crystal, symmetry, system, theory, remark, result, measured
LiOs, P-6m2, -, r²SCAN, -, shear elastic modulus 62 GPa; Young's modulus of elasticity 165 GPa, -
FeSi, P21/c, spin polarization neglected, r²SCAN, -, mass density 6.57 g/cc; cohesive energy of the solid 4.85 eV/atom; total density of states (TDOS) at EF 0.418 per eV per atom, "FeSi (cubic, P213): density 6.21 g/cm³"
Ta2AsTe, R-3m, -, r2SCAN+rVV10, -, E_form -0.41 eV/atom, -
ThRhGe, I41md, -, "r2SCAN, harmonic", -, lowest zone-center optical phonon frequency from r2SCAN (imaginary modes shown as negative) 51 1/cm; highest Γ-point phonon frequency without LO-TO splitting (r2SCAN) 255 1/cm; r2SCAN frequency of the softest cell-doubling mode (imaginary shown as negative) 33 1/cm; highest frequency in the r²SCAN phonon dispersion 255 1/cm; mode-averaged phonon frequency ω_avg from the r2SCAN meta-GGA 118 1/cm; upper edge divided by lower edge of the lowest-frequency gap in the r2SCAN phonon spectrum (set to 1 without a gap) 1.27, -
Th(SeO3)F2, P-1, -, HSE, -, computed band-gap energy 5.80 eV, -
ScPdP, F-43m, -, r2SCAN+rVV10, -, bulk elastic modulus 131 GPa, -
MnCuAl5, Cmc21, -, r²SCAN, -, average volume per atom 14.7 Å³ per atom, -
Cs3AgCoO4, P1, -, r²SCAN, -, mass density 4.86 g/cc; signed distance to the hull of all other phases (positive above) 86 meV atom⁻¹; cohesive energy of the solid 3.52 eV/atom, -
RbErZnO3, P63/mmc, -, HSE, 4f levels left out, computed direct band gap 4.30 eV, -
PtSi4P2, C2/m, -, HSE, -, magnetic moment per atom 0.00 Bohr magnetons per atom, -
Co5Pd13Sn2, P4/mmm, -, GGA-PBE, -, magnetic moment per atom 0.62 Bohr magnetons per atom, -
Na3Fe4O8, C2, -, r²SCAN, -, mass density 3.29 g/cc; signed distance to the hull of all other phases (positive above) 65 meV atom⁻¹; cohesive energy of the solid 4.64 eV/atom, -
MgSnN2, Pmc21, -, r2SCANh, -, E_form -0.49 eV/atom, -
BaLu2O4, Fd-3m, -, r²SCAN, -, magnetic moment per atom 0.00 Bohr magnetons per atom, -
CuMnTeO6, C2, -, r²SCAN, -, mass density 5.89 g/cc; signed distance to the hull of all other phases (positive above) 13 meV atom⁻¹; cohesive energy of the solid 4.21 eV/atom, -
LaRh2In3, P6/mmm, -, r²SCAN, -, magnetic moment per atom 0.05 Bohr magnetons per atom, -
P4O6S2, C2/c, -, r2SCAN+D4, -, mass density 2.30 g/cc, -
ZrIr2Cu, P4/mmm, -, r²SCAN, -, magnetic moment per atom 0.00 Bohr magnetons per atom, -
TlCuFe2S4, P4122, -, r2SCAN+rVV10, -, magnetic moment per atom 0.00 Bohr magnetons per atom, -
Fe5Ti3O14, Cm, "double counting: following, kelvin: 600", "PBEsol+DMFT at 600 K, paramagnetic", -, paramagnetic DFT+DMFT gap 0.5 eV; largest dynamically screened local magnetic moment along a single axis in the paramagnetic phase (DMFT) 4.7 μ_B; largest equal-time local moment along one axis in DMFT 4.71 μ_B, -
ZrNi2P2, I4/mmm, -, GGA-PBE, -, magnetic moment per atom 0.00 Bohr magnetons per atom, -
Ca3UN4, I4/mmm, -, r²SCAN, -, shear elastic modulus 80 GPa; Young's modulus of elasticity 199 GPa, -
GdHfSn, Pnma, -, r²SCAN, -, maximum atomic magnetic moment μ_max 7.33 μ_B; μ0M 1.29 T; magnitude of the spin polarization at the Fermi level 10 %; energy advantage of parallel spin alignment over the best alternative arrangement 2 meV per magnetic atom, -
Rh3Pd3Sn2Ge, P-62m, -, r²SCAN, -, shear elastic modulus 40 GPa; Young's modulus of elasticity 112 GPa, -